Simulation summary

r2SCAN with HSE06 band edges predicts that the Hf$_3$Lu–amorphous HfO$_2$ interface (remark: a learned potential made the glass; doubtful) has a Schottky barrier Φ$_p$ of 4.47 eV.